DFT results

Within DFT (PBEsol), interstitial Lu in LuSi in Cmcm (remark: not checked against measurements; its lowest form is Lu on Si's site plus Si interstitial) is found to have an effective formation energy (stoichiometric crystal at 300 °C) of 6.39 eV.
Within PBE0-D3(BJ), the gas-phase reaction MoEt6 → MoEt5 + Et is found to have a Mo-C distance to the leaving ligand in the reactant of 2.197 Å, a total Wiberg-Mayer bond order to the leaving ligand of 0.82, a relaxed force constant of the bond that breaks of 148 N/m, a Bader charge on the leaving ligand in the reactant of -0.26 e and an electronic dissociation energy to unrelaxed fragments of 192 kJ/mol.
Within B2GP-PLYP-D3(BJ)//ωB97X-D3(BJ), the gas-phase dissociative ionization e⁻ + SiF2(OSiH3) → SiF2 + SiH3O⁺ (rearranged) + 2 e⁻ (remark: not checked against measurements) is found to have a thermochemical threshold energy at 0 K of 9.86 eV.
Within r2SCAN+rVV10//rev-vdW-DF2, the reaction Ru(CH3)Cp(CO)2* + H* → Ru(CH3)(CO)2* + CpH* on Ru(0001) (remark: this method puts whole depositions too far uphill) is found to have a reaction energy (each species adsorbed separately) of -0.33 eV.
Within r2SCAN meta-GGA, Cl at the Cu(111)/α-quartz SiO2(0001) coincidence interface with O-terminated SiO2 (Γ = 1/0.66 atoms/nm², 4:1 interface supercell, twisted by 0°, SiO2 lattice strained 2.8% and 2.8%) (remark: not checked against measurements; an idealized interface, with no sites tried inside the SiO2; the conductor would break within itself first; the bare oxygen-rich face may have a lower form) is found to have a free-surface segregation energy from a substitutional site in bulk Cu (negative if bound) (solute on the Cu fracture surface) of -5.00 eV.
In-doped layered hexagonal AlN (50% of cation sites, layers held flat) (stress-free, Al24In24N48 SQS supercell, one configuration) was studied in r2SCAN+rVV10, where its effective coordination number of Al equals 4.0, its mean bond length of Al equals 1.960 Å, its effective coordination number of In equals 4.4, its mean bond length of In equals 2.173 Å, its effective coordination number of N equals 3.9 and its mean bond length of N equals 2.043 Å.
Within HSE06 (relaxed in HSE06), an H-occupied O vacancy in amorphous In-Zn oxide with In:Zn = 1:2 (at E_F = E_CBM, against ½O2 and ½H2) (remark: a learned potential made the glass; not checked against measurements; some of its traps are shallow in r2SCAN, and may ionise in a larger cell) is found to have a standard deviation over sites of the formation energy (charge -1) of 0.49 eV.
Within B2GP-PLYP-D3(BJ)//ωB97X-D3(BJ), the gas-phase dissociative ionization e⁻ + GaMe(PH3) → Ga(PH3) + CH3⁺ + 2 e⁻ (remark: not checked against measurements) is found to have a thermochemical threshold energy at 0 K of 12.30 eV.
A H interstitial paired with Si-site P in alpha-quartz SiO2 in P3221 (charge +1, spin 1/2, about C1 symmetry, nucleus: P with 3 O at 1.51 to 1.55 Å, part of the defect and with the most spin) was studied in DD-PBE0 on HSE06 geometries (remark: this charge is never the stable one; the isotropic part lacks core polarization), where its isotropic ³¹P hyperfine coupling a equals 2666 MHz and its axial ³¹P hyperfine coupling b (A∥ = a + 2b) equals 197 MHz.
A Zn atom (bonded to 4 O; 3.52 Å from the defect) at interstitial H (charge -1; as H on metal; nearest metals Ga at 1.7 Å, In at 1.9 Å, In at 3.0 Å, Ga at 3.0 Å and In at 3.2 Å) in a-In–Ga–Zn–O with cation ratio In:Ga:Zn = 2:1:2 was studied in r2SCAN meta-GGA (remark: such values missed their lab check; a learned potential made the glass; usually not the lowest form at this charge), where its quadrupole coupling C_Q of ⁶⁷Zn equals 17.9 MHz and its field-gradient asymmetry η equals 0.71.
A C dangling bond (backed by three Si) (charge -1; 0.8 Å into the 4H-SiC from the interface at the C face (000-1) of 4H-SiC; nearest its centre are C at 0.0 Å, Si at 1.8 Å and Si at 1.8 Å) in a stack of atomistic model 4 of SiO2 on the basal planes of 4H-SiC was studied in PBEsol on HSE06 geometries (remark: atoms' shifts narrowly missed their lab check; one small model of the interface), where its initial-state C 1s binding-energy shift caused by the defect (mean over 5 atoms 3.1 Å from the defect's centre, the higher in value of 2 sorts there) equals -0.51 eV, its initial-state Si 2p binding-energy shift caused by the defect (one atom 3.5 Å from the defect's centre) equals -0.48 eV, its initial-state O 1s binding-energy shift caused by the defect (one atom 3.5 Å from the defect's centre) equals -0.47 eV and its initial-state Si 2p binding-energy shift caused by the defect (one atom 3.6 Å from the defect's centre) equals -0.43 eV.
Within HSE06-D3(BJ)//r2SCAN+rVV10, the reaction PH2C(CH3)3(g) → PHC(CH3)3* + H* (dissociative adsorption) at two bonded surface atoms (bare Si and bare Si) on Si(110) with H termination away from the reaction site (periodic surface cell, 1.25 nm²) (remark: not checked against measurements) is found to have an adsorption energy before reaction (negative if bound) of -1.77 eV and a reaction energy (from the separated reactants to the product) of -2.26 eV.
A neutral P atom on Si's site in clean 2×1 Si(001) with all top-layer sites occupied by antimony (periodic surface cell, 2.36 nm²) was studied in RPBE//r2SCAN+rVV10 (remark: r2SCAN+rVV10 missed its lab check; includes a rearrangement of the surface), where its segregation energy from the ninth atomic layer to the third atomic layer (under a dimer row) (negative if favourable) equals -0.11 eV.
Within ωB97M-V/C-PCM//B3LYP-D4, the breaking of the Si-O bond in Si(OCH3)2(CH2CH2CH3)-OCH3 with OH⁻ as the aqueous etching species (microsolvated by 3 extra waters, 1 mol/L etchant, associative route) (remark: this method missed its lab check) is found to have a Gibbs energy of the reactant complex relative to the separated reactants (25 °C) of 40.5 kJ/mol, a Gibbs energy of the first transition state relative to the separated reactants (Si-O forms, 25 °C) of 82.1 kJ/mol, a Gibbs energy of the intermediate relative to the separated reactants (adduct, 25 °C) of 36.0 kJ/mol, a Gibbs energy of the second transition state relative to the separated reactants (Si-O breaks and H transfer, 25 °C) of 60.3 kJ/mol and a Gibbs energy of the product complex relative to the separated reactants (25 °C) of -3.3 kJ/mol.
An N atom (bonded to H and C) of gaseous isocyanic acid (HNCO) (molecule in vacuo) was studied in r2SCAN ΔSCF on r2SCAN+rVV10 geometries, where its core-level N 1s binding energy (from the vacuum level, calibrated to one measured line) equals 406.45 eV, its core-level N 1s binding-energy shift (relative to N bonded to 3 H in gaseous NH3) equals 0.93 eV, its initial-state part of the N 1s shift (relative to N bonded to 3 H in gaseous NH3) equals 1.42 eV and its final-state (screening) part of the N 1s shift (relative to N bonded to 3 H in gaseous NH3) equals -0.49 eV.
Within ωB97M-V//ωB97X-D3(BJ), gaseous SnMe(OH)3 (name: trihydroxo(methyl)tin) is found to have a Sn 5p share of the extra electron's orbital in the relaxed anion of 32 %, a O 2p share of the extra electron's orbital in the relaxed anion of 24 %, a Sn 5s share of the extra electron's orbital in the relaxed anion of 24 %, a C 2p share of the extra electron's orbital in the relaxed anion of 5 %, a share of the extra electron's orbital in the relaxed anion that lies outside the free atoms' occupied shells of 7 % and a root-mean-square radius of the extra electron's orbital in the relaxed anion of 2.1 Å.
La-doped, O-deficient anatase TiO2 (2 La_Ti + 1 V_O in 12 f.u.) (most stable configuration found, cell and ions fully relaxed, P1 symmetry, ideal anatase axes (a ≤ b), single-domain response at fixed strain, T = 0 K) was studied in r2SCAN+rVV10 with PBEsol's Born charges and ε∞ (remark: this method missed its lab check; the anatase cell is partly reconstructed), where its lowest principal static permittivity equals 21.5, its middle principal static permittivity equals 27.5 and its highest principal static permittivity equals 31.1.
Within r2SCAN-D4/SMD//B3LYP-D4, the aqueous Si(OSiH3)3-OH + NH3 reaction (Si–O cleavage, SiO2 cluster model) (microsolvated by 3 extra waters, 1 mol/L etchant, associative route) (remark: this method missed its lab check) is found to have a Gibbs energy of the reactant complex relative to the separated reactants (25 °C) of 4.2 kJ/mol, a Gibbs energy of the first transition state relative to the separated reactants (Si-N forms, 25 °C) of 54.5 kJ/mol, a Gibbs energy of the first intermediate relative to the separated reactants (adduct, 25 °C) of 43.5 kJ/mol, a Gibbs energy of the second transition state relative to the separated reactants (Si-O forms, 25 °C) of 81.0 kJ/mol, a Gibbs energy of the second intermediate relative to the separated reactants (adduct, 25 °C) of 74.3 kJ/mol and a Gibbs energy of the third transition state relative to the separated reactants (3 H transfers, 25 °C) of 86.3 kJ/mol.
Within RPBE//rev-vdW-DF2, the reaction MoH2(EtCp)2(g) + 4 H2(g) → Mo(s) + 7 C2H4(g) (remark: this method missed its lab check, putting depositions too far uphill) is found to have an electronic reaction energy of 0.84 eV, a reaction free energy with each gas at 1 bar (200 °C) of -1.12 eV, a reaction free energy with each gas at 1 bar (300 °C) of -1.62 eV and a reaction free energy with each gas at 1 bar (400 °C) of -2.10 eV.
Within r2SCAN+rVV10//rev-vdW-DF2, cyclo-CH2CH2CHCHCH_ads at the Al/Co-terminated CoAl(110) surface (remark: the same calculation in rev-vdW-DF2 missed its lab check; the slab's lower magnetic state isn't used) is found to have a formation energy (against CH4(g) and H2(g)) of 4.45 eV.
Within ωB97M-V//ωB97X-D3(BJ), the gas-phase dissociation Si(vinyl)F⁺ → SiF⁺ + C2H3 (remark: not checked against measurements) is found to have a dissociation energy at 0 K of 2.13 eV.
an O vacancy near the interface of amorphous HfO2 on amorphous In3GaZn2O8 (2.8 Å into the amorphous In3GaZn2O8 from interface 2, at a site bonded to 3 In + 1 Zn) was studied in HSE06 hybrid DFT (remark: one site in one model), where its net spin moment (charge state +2) equals 0.00 μB and its shortest distance across the vacancy, In-In (charge state +2) equals 3.50 Å.
Within HSE06 hybrid DFT, a C interstitial in beta-Ga2O3 (total magnetic moment 1 μB for q = +3 and 0 μB for q = +2, metastable configuration at q = +2) (remark: one charge is never the lowest (negative U); a lower electronic state was found; one vibration describes it poorly; such values missed their lab check) is found to have a Huang Rhys factor (charge +3, from the geometry of charge +2) of 62, an effective phonon energy (charge +3, along the +3/+2 configuration coordinate) of 31 meV, a Huang Rhys factor (charge +2, from the geometry of charge +3) of 48 and an effective phonon energy (charge +2, along the +3/+2 configuration coordinate) of 38 meV.
the reaction NbI3* → NbI2* + I* on Si-terminated NbSi2(10-12) was studied in optB88-vdW//rev-vdW-DF2 (remark: the same calculation in rev-vdW-DF2 missed its lab check; the surface itself rearranges), where its activation barrier from the adsorbed reactant equals 0.25 eV.